Computed values

Ti₄Ga₃Si₅ (space group Cm) | r2SCAN | formation enthalpy: -0.49 eV per atom
Ca₂RhNiGe₂ (space group P4̄m2) | PET-OMat-S (machine-learned potential) | formation enthalpy: -0.61 eV per atom
HfAuZn₂ (space group F4̄3m) | r2SCAN | formation enthalpy: -0.30 eV per atom
NaLa₂TaO₆ (space group R3) | r2SCAN | formation enthalpy: -3.32 eV per atom
B₂NSb (space group I4̄2d) | r2SCAN | formation enthalpy: 0.39 eV per atom
BaSrI₄ (space group R3̄m) | SevenNet-l3i5 (machine-learned potential) | formation enthalpy: -1.87 eV per atom
RhPt2Zn (space group I-4m2) | PET-OMat-S (machine-learned potential) | formation enthalpy: -0.24 eV per atom
Mg₃Cd₃S₄Se₂ (space group P4mm) | PET-OMat-S (machine-learned potential) | formation enthalpy: -0.90 eV per atom
TaRu₃In₂ (space group P4/mmm) | MS-B86bl | formation enthalpy: -0.21 eV per atom
Cs₂SnCd₂Te₄ (space group C2/m) | PBEsol | formation enthalpy: -0.65 eV per atom
Sr₂AuAl (space group R3m) | r2SCAN+D3(BJ)-ATM+SOC | formation enthalpy: -0.52 eV per atom
NaCdBi (space group F-43m) | MACE-MPA-0 (machine-learned potential) | formation enthalpy: -0.22 eV per atom